Q: What does AM05 give for orthorhombic W₂RuNi (Pmm2, orthorhombic) (uniaxial strain ε = +1% along [001])?
A: The mean Fermi velocity ⟨v_F⟩ is 3.515 10⁵ m/s, the strain energy is 1.406 meV per atom and the uniaxial stress (tension positive) is 3.427 GPa.

Q: What does DD-r²SCANH give for tetragonal GaAl₂PAs₂ (I4̄m2, tetragonal) (uniaxial strain ε = -2% along [001])?
A: The calculated smallest valence-to-conduction band gap at the same k-point is 2.169 eV.

Task: estimate the MACE-MPA-0 (machine-learned potential) result for tetragonal Y₃Ni₂O₆ (I4/mmm, tetragonal) (remark: without LO-TO splitting).
Answer: maximum zone-center phonon frequency (no LO-TO splitting) 486 cm⁻¹

Task: estimate the DFT (PBEsol) result for NiCo2In3 (P4/mmm).
Answer: atomic volume 15 Å^3/atom

Q: What does DFT (r2SCAN) give for monoclinic CsKScBiSe₄ (P2/m, monoclinic)?
A: The crystal density is 5.099 g/cm³, the mean nearest-neighbor separation is 2.955 Å, the a-axis length is 7.316 Å, the unit-cell edge length b is 4.148 Å, the c is 8.301 Å and the lattice parameter β (conventional cell) is 106.5 °.

Task: estimate the r²SCAN50 result for anatase-type tin dioxide.
Answer: calculated smallest valence-to-conduction band gap at the same k-point 7.560 eV
As measured, SnO2 (P42/mnm) has a band gap of 3.5 eV (approximate).

Task: estimate the hybrid DFT (HSE06) result for cubic LiVPtZn (F4̄3m, cubic) (at the lattice parameters of LiNbPtZn).
Answer: calculated smallest valence-to-conduction band gap at the same k-point 0.744 eV

Q: What does AM05 give for L12 CrNi3 (Pm-3m)?
A: The DOS near E_F (about ±0.4 eV) is 1.275 states/eV per atom, the spin polarisation near the Fermi level is 66.51 % and the largest on-site spin moment is 2.088 μB.